DFT results

formula & space group & system & theory & remark & formation energy [eV] \\
\hline
CoNi₃Si₈ (cobalt nickel silicide) & #221 & neutral Si monovacancy, relative to the pure elements, supercell of 24 atoms & MS2 & doubtful: it includes the strain energy of another functional's geometry & 1.55 \\
Cs6Cl5Br & Cmmm & neutral Cl vacancy (site 2 of 3), 24-atom cell, from the pure elements & PBE+D3(BJ) & doubtful: it includes the strain energy of another functional's geometry & 4.70 \\